Calculated properties

| Crystal | System | Method | Remark | Result |
|---|---|---|---|---|
| thermal AB-cycle ALD of CoSi (A = CoCl2, B = SiH3CH3) on Co/Si-terminated CoSi(100) | doses: 10 Pa for 2 s then 100 Pa for 10 s, with 5 s purges | a mean-field microkinetic model on r2SCAN+rVV10//rev-vdW-DF2 (worse than guessing on published processes) | this model missed its lab check; growth from the precursor alone may be false; some by-products' volatility is assumed; saturation is unsure, as dense layers rebuild the surface; the slab's lower magnetic state isn't used; self-limited growth, off the film's composition, with solid C favoured | net Co growth per cycle (300 °C) 6.0 atoms/nm²; net Si growth per cycle (300 °C) 12 atoms/nm² |
| thermal ALD of CoSi2 on Si-terminated CoSi2(111) using Co2(CO)8, Si2Cl6 and H2 in sequence | doses: 10 Pa for 2 s then 100 Pa for 10 s then 100 Pa for 10 s, with 5 s purges | a mean-field microkinetic model on RPBE//rev-vdW-DF2 (worse than guessing on published processes) | this model missed its lab check; growth from the precursor alone may be false; the model has no sink for the precursor's carbon, so any that stays limits growth; no growth of CoSi2; that may be false, as this functional puts deposition too far uphill | net Co growth per cycle (200 °C) 0.00 atoms/nm²; net Si growth per cycle (200 °C) 0.00 atoms/nm² |